tetragonal KSn2Br5 (I4/mcm) by r2SCAN+rVV10 -> CBM effective mass 0.43 m_e
monoclinic ScCrF5 (P21/c) by r2SCAN+U -> CBM effective mass 3.60 m_e
C5H5ClN2 (P21/c) by r2SCAN+rVV10 -> CBM effective mass 2.80 m_e
La4N2Te2Se (C2/m) by r2SCAN+rVV10 -> CBM effective mass 0.85 m_e
monoclinic Li(XeF2)3(AsF6) (P21) by r2SCAN+rVV10 -> CBM effective mass 3.30 m_e
orthorhombic KGe2N3 (Cmc21) by r2SCAN -> CBM effective mass 0.26 m_e
triclinic TlAuI6 (P-1) by r2SCAN+rVV10 -> CBM effective mass 0.52 m_e
BaLu2O4 (Fd-3m) by r2SCAN -> CBM effective mass 0.42 m_e